Calculated properties

Task: estimate the r2SCAN+D3(BJ) result for chlorothiazide form I (C7H6ClN3O4S2) (+1% (001) biaxial strain).
Answer: strain energy 0.102 meV/atom and half-trace of the in-plane stress tensor (compression negative) 0.282 GPa

Task: estimate the PET-OMAD-S (machine-learned potential) result for SiO2 (silica) (space group Ia-3d, cubic) (+1.5% biaxial strain parallel to (111), zero out-of-plane strain).
Answer: strain energy 4.754 meV/atom and half-trace of the in-plane stress tensor (compression negative) 2.884 GPa

Q: What does SevenNet-l3i5+D3(BJ) (machine-learned potential) give for ScO2 (scandium dioxide) (space group C2/m, monoclinic) (-1.2% (001) biaxial strain)?
A: The strain energy is 2.695 meV/atom and the half-trace of the in-plane stress tensor (compression negative) is -3.449 GPa.

Task: estimate the MS-PBEl result for SrHOCl (space group P63mc) (+1.5% biaxial strain in the (11-20) plane).
Answer: strain energy 1.216 meV/atom and half-trace of the in-plane stress tensor (compression negative) 0.812 GPa

Task: estimate the SevenNet-l3i5 (machine-learned potential) result for LiRbGeF6 (space group P312, trigonal) (+1% (11-20) biaxial strain).
Answer: strain energy 0.476 meV/atom and half-trace of the in-plane stress tensor (compression negative) 0.468 GPa

Q: What does rev-vdW-DF2 give for indium gallium aluminum selenide (InGaAl4Se6) (space group Cm, monoclinic) (strained +2.25% in shear between [010] and [001])?
A: The strain energy is 0.296 meV/atom and the shear stress τ is 0.162 GPa.

Q: What does MACE-MPA-0+D3(BJ) (machine-learned potential) give for Mg6SeS2Te3 (space group P31m) (+1% biaxial strain in the (0001) plane, other dimensions held)?
A: The strain energy is 1.922 meV/atom and the half-trace of the in-plane stress tensor (compression negative) is 1.070 GPa.

Task: estimate the r²SCAN result for Hf2Cu2In2Se5S (space group Pm, monoclinic) (uniaxial [100] strain of -3%).
Answer: strain energy 1.886 meV/atom and stress along the uniaxial loading direction (positive for tension) -0.687 GPa